First-principles data

Ir2Si [Pnma]; r2SCAN; net spin moment 0.00 Bohr magnetons per atom
Tb2Mn2O7 [#227]; r²SCAN+U (remark: 4f moments left out); net spin moment 0.55 Bohr magnetons per atom
KMgP [#129]; HSEsol; net spin moment 0.00 Bohr magnetons per atom
Ta3V2B3 [#193]; PBE; net spin moment 0.00 Bohr magnetons per atom
LiAgCrO4 [#74]; r2SCAN; net spin moment 0.00 Bohr magnetons per atom
Ba2ScNbO6 [#166]; r2SCAN; net spin moment 0.00 Bohr magnetons per atom
CoFe2F6 [C2/m]; r²SCAN+U; net spin moment 0.56 Bohr magnetons per atom
Bi2O2IBr [#99]; r²SCAN+rVV10; net spin moment 0.00 Bohr magnetons per atom
CaBeVN3 [#14]; r2SCAN; net spin moment 0.00 Bohr magnetons per atom
TlNiBr3 [#194]; r²SCAN+rVV10; net spin moment 0.00 Bohr magnetons per atom
vacancy-ordered double perovskite Rb2SnBr6; PBE; net spin moment 0.00 Bohr magnetons per atom
Hf7Ge3O20 [#88]; HSE06; net spin moment 0.00 Bohr magnetons per atom
Rb3Na2Y5O10 [#12]; r2SCAN; net spin moment 0.00 Bohr magnetons per atom
KLiSi2O5 [P21]; PBEsol; net spin moment 0.00 Bohr magnetons per atom
KNbWO6 [P2]; r2SCAN; net spin moment 0.00 Bohr magnetons per atom
CoRuBr6 [#5]; r²SCAN+U+rVV10 (remark: the magnetic order is undecided); net spin moment 0.00 Bohr magnetons per atom
W2Os5B4 [#166]; PBE; net spin moment 0.00 Bohr magnetons per atom
CsBeSbSe3 [#36]; r²SCAN+rVV10; net spin moment 0.00 Bohr magnetons per atom
Ba2CuUO6 [#139]; r²SCAN+U (remark: the magnetic order is undecided); net spin moment 0.10 Bohr magnetons per atom
Li3AlP2 [#72]; HSE06; net spin moment 0.00 Bohr magnetons per atom
KLiMnSe2 [#119]; r2SCAN; net spin moment 0.00 Bohr magnetons per atom
ThNiP [#187]; r2SCAN; net spin moment 0.15 Bohr magnetons per atom
Ti3Sn [#223]; PBE; net spin moment 0.14 Bohr magnetons per atom
K3BP2 [#15]; PBE; net spin moment 0.00 Bohr magnetons per atom